{"formula": "amorphous In-Zn oxide (In:Zn = 1:5)", "case": "Zn atom (bonded to 3 O; to 4 O without the defect; 1.95 Å from the defect) at an O vacancy (charge 0; the missing O was bonded to 4 Zn; nearest metals Zn at 1.5 Å, Zn at 1.8 Å, Zn at 2.0 Å, Zn at 2.4 Å and Zn at 3.2 Å)", "xc": "r2SCAN", "remark": "not checked against measurements; a learned potential made the glass; with the core hole its sign may differ", "Zn 1s binding energy shift in the initial-state approximation, relative to the Zn mean in the pristine film [eV]": 0.84, "change in the atom's initial-state Zn 1s binding energy on introducing the defect [eV]": 0.59}
{"formula": "O_i in a-In-Ga-Zn-O (In:Ga:Zn = 1:3:2)", "case": "at a site where it rests at charge 0 as a peroxide ion, with O bonded to Ga at 1.87 Å, Zn at 2.05 Å, and O bonded to Zn at 2.07 Å, In at 2.14 Å, Fermi level at the conduction band minimum, against ½O2", "xc": "HSE06", "remark": "a learned potential made the glass; not checked against measurements, and a related check on crystals missed; a single hole may be bound too weakly; one site in one model; a lower form of another sort isn't counted", "ΔEf (charge -1) [eV]": 0.47}
{"formula": "Si(ads) on the MnP-type RhSi(010) surface (Rh/Si termination)", "case": "ideal cut", "xc": "r2SCAN", "remark": "this method missed its lab check on pure metals' adatoms", "migration energy along [100] [eV]": 1.03, "sum of formation and migration energies for diffusion along [100], stoichiometric composition at 300 °C [eV]": 1.38, "hopping barrier across [100] [eV]": 1.17, "Ea of diffusion ⊥ [100], formation energy included, stoichiometric crystal at 300 °C [eV]": 1.52}
{"formula": "Ne/h-BN (one atom on a pristine free-standing monolayer)", "xc": "r2SCAN+rVV10", "remark": "bonds of the sheet break open", "ZPE correction to the energy of the transition state for passing through, relative to the free gas [eV]": 0.063}
{"formula": "an isolated pair of neutral Sc and Ga atoms", "case": "lowest electronic state found, relative to the separate atoms", "xc": "scalar-relativistic Hartree-Fock", "remark": "not checked against measurements", "interaction energy at a separation of 0.2 Å [eV]": 11870.0, "interaction energy at a separation of 0.25 Å [eV]": 7220.2, "interaction energy at a separation of 0.3 Å [eV]": 4665.2, "interaction energy at a separation of 0.35 Å [eV]": 3187.6, "interaction energy at a separation of 0.4 Å [eV]": 2280.2, "interaction energy at a separation of 0.45 Å [eV]": 1649.5}
{"formula": "surface reaction HCOOH(ads) → CHOH(ads) + O(ads) on Ru(0001) precovered with 1.3 ethylcyclopentadienyl groups per nm²", "case": "1.59 nm² cell", "xc": "harmonic transition-state theory on r2SCAN+rVV10//rev-vdW-DF2", "remark": "the same calculation in rev-vdW-DF2 missed its lab check on clean surfaces' barriers", "lg(k_fwd/s⁻¹) at 200 °C": 6.3, "lg(k_fwd/s⁻¹) at 300 °C": 7.3, "lg(k_fwd/s⁻¹) at 400 °C": 8.0}
{"formula": "borophosphosilicate glass with three B and two P to 14 Si (modelled as Si28B6P4O75)", "case": "reaction B-O + NH3 → B-NH2 + H-O of one molecule with one B-O bond, at one 1.37 Å bond picked as typical, with the attacked B bonded to 3 O, and the leaving O to 1 B and 1 Si at an angle of 138° to the bond, with the molecule beside it, before it reacts", "xc": "r2SCAN+rVV10", "remark": "the glass is a bond-switching model", "d(B–O) between the attacked and leaving atoms [Å]": 1.45, "d(B–N) between the attacked atom and the N from the molecule [Å]": 1.65, "d(N_molecule–H_transferred) [Å]": 1.02, "interatomic distance between the departing O and the migrating H [Å]": 2.54}
{"formula": "gas-phase ion-pair formation e⁻ + SiH3(OMe) → SiH2(OMe)⁺ + H⁻ + e⁻", "xc": "CCSD(T)//ωB97X-D3(BJ)", "remark": "not checked against measurements", "thermochemical onset at 0 K [eV]": 10.20}